Q: What does DFT-PBE give for PbHgS$_2$ in P$\bar{4}$m2 (remark: without LO-TO splitting)?
A: The ω$_{max}$(Γ) is 237 1/cm.